| compound | case | functional | remark | result |
|---|---|---|---|---|
| interstitial H at the coincidence interface of RuAl(110) with N-terminated TiN(111) | one solute atom per 1.64 nm², matched at 13:21 surface cells, rotated by 11.3°, TiN strained by 1.7% and -1.2% | RPBE | the same calculation in r2SCAN missed its lab check; an idealized interface, with no sites tried inside the TiN | change in ideal work of separation per segregant atom, Rice-Wang thermodynamic model, segregant on the TiN fracture surface (negative if embrittling) -1.39 eV |
| interstitial N at the (011) twin boundary in C54 TiSi2 | one solute atom per 1.13 nm², with a the shortest axis and c the longest | RPBE | not checked against measurements; the fracture surfaces are metastable | Rice-Wang change in work of separation per solute atom, solute at its most stable site on either fracture surface (negative if embrittling) -2.40 eV |
| surface reaction CCO_ads → C2_ads + O_ads on single-crystal Ru(101̄1) | - | rev-vdW-DF2 | this method missed its lab check | activation energy (E_a) relative to the adsorbed reactant state 1.48 eV |
| 4H-SiC | Cᵢ, 4H polytype, charge state 0, point group Cs | DFT (r2SCAN) | the ground state's spin is unsure | C–C bond length at the defect 1.361 Å; total spin moment m_spin 2 μB |
| thermal ALD of RuAl on Al-terminated RuAl(100) from Ru(Me-amd)2(CO)2, then Al(CH3)2Cl, then H2 | doses: 10 Pa for 2 s then 100 Pa for 10 s then 100 Pa for 10 s, with 5 s purges, Me-amd: N,N'-dimethylacetamidinate | a mean-field microkinetic model on r2SCAN+rVV10//rev-vdW-DF2 (worse than guessing on published processes) | this model missed its lab check; depends on steps whose barriers are unknown; growth from the precursor alone may be false; the precursor already loosens a ligand as it lands; the model has no sink for the precursor's carbon, so any that stays limits growth; the cycles deposit an excess of the co-reactant's metal, with solid AlN favoured; the co-reactant alone keeps depositing its own metal | net GPC (Al, 300 °C) 1.1 atoms/nm²; net GPC (Ru, 300 °C) 0.00 atoms/nm² |
| non-crystalline HfO₂ layer over a non-crystalline SiO₂ underlayer | O vacancy (charge +1; spin moment 1 μB; 5.5 Å into the amorphous HfO2 from the interface; nearest its centre are Hf at 2.1 Å, Hf at 2.2 Å and O at 2.2 Å) in a stack | PBEsol on HSE06 geometries | atoms' shifts narrowly missed their lab check; one small model of the interface | initial-state Hf 4f binding energy shift due to the defect, for a single atom 2.1 Å from the defect centre 0.23 eV; initial-state Hf 4f binding energy shift due to the defect, for a single atom 2.2 Å from the defect centre 0.13 eV; initial-state O 1s binding energy shift due to the defect, for a single atom 2.2 Å from the defect centre 0.42 eV; initial-state Hf 4f binding energy shift due to the defect, for a single atom 2.4 Å from the defect centre 0.10 eV; initial-state O 1s binding energy shift due to the defect, for a single atom 2.5 Å from the defect centre 0.33 eV; initial-state O 1s binding energy shift due to the defect, for a single atom 2.6 Å from the defect centre 0.25 eV |
| amorphous SiOC (9 at.% C, no H, modeled as Si₄₂C₁₀O₆₄) | reaction Si-C + H2O → Si-OH + H-C of one molecule with one Si-C bond, for one 1.94 Å bond picked to give a low-energy transition state, where C bonded to 4 Si (at 106°, 110° and 114° to the bond) is displaced from Si bonded to 3 O and 1 C | rev-vdW-DF2 on r2SCAN+rVV10 geometries | not checked against measurements; the glass is a bond-switching model | pre-reaction complex (PRC) formation energy from the free gas molecule and the empty glass host -0.51 eV |
| gaseous HCHO | name: formaldehyde | CCSD(T)//ωB97X-D3(BJ) | - | ionisation energy (vertical) 10.94 eV; adiabatic ionization energy 10.85 eV |